Simulation summary

HISS + transition-state theory with a kT/h prefactor gives oxygen vacancy near the HfO2/Si(001) interface (1.1 Å into the amorphous HfO2 from interface 1, the upper (001) face of Si against HfO2, total charge 0, reaction: the O vacancy + H2 → 2 H on its cations) (remark: one path at one site in one model; the bonds that change differ from those named; an end point may not be fully relaxed; more than one step, with one saddle converged; the reactants have a lower arrangement; not checked against measurements) a log10 of the ZPE-corrected forward rate constant in s⁻¹ at 125 °C of 4.7 and a log10 of the ZPE-corrected forward rate constant in s⁻¹ at 400 °C of 8.3. r²SCAN + transition-state theory with a kT/h prefactor gives a Si dangling bond (backed by three Si, a centre of the Pb family) near the interface of SiO2 on Si0.75Ge0.25(110) strained to Si (0.9 Å into the Si0.75Ge0.25 from interface 1, total charge 0, reaction: Si-H + H′2 → Si-H′ + HH′) (remark: one path at one site in one model; the same calculation in HSE06 missed its lab check) a log10 of the ZPE-corrected forward rate constant in s⁻¹ at 125 °C of -20.0, a log10 of the ZPE-corrected forward rate constant in s⁻¹ at 400 °C of -6.3, a log10 kr (s⁻¹, ZPE-corrected, T = 125 °C) of -19.6 and a log10 kr (s⁻¹, ZPE-corrected, T = 400 °C) of -6.1. HISS + transition-state theory with a kT/h prefactor gives V_O defect in the interface region of a-HfO2 on a-SiO2, interface model 2 (1.8 Å into the amorphous HfO2 from interface 1, total charge 0, reaction: among the atoms of the O vacancy + H2, a step that breaks Hf-O, Hf-O, Hf-H, Hf-H, Hf-O and Hf-O and forms Hf-H, Hf-H, Hf-O and Hf-H) (remark: one path at one site in one model; a more direct path may be much lower; not checked against measurements) a log10 of the ZPE-corrected forward rate constant in s⁻¹ at 125 °C of 6.2, a log10 of the ZPE-corrected forward rate constant in s⁻¹ at 400 °C of 9.2, a log10 kr (s⁻¹, ZPE-corrected, T = 125 °C) of -4.3 and a log10 kr (s⁻¹, ZPE-corrected, T = 400 °C) of 3.0.